Calculated properties

* tungsten in Im$\bar{3}$m, under a constant hydrostatic pressure of 4 GPa, in tension along [111], other stresses relaxed, stress and strain counted from the hydrostatic state: r²SCAN distance between the W-W neighbours that the load stretches most (at 27.5% tensile strain) 3.483 Å, distance between the W-W neighbours that the load stretches most (at 30% tensile strain) 3.551 Å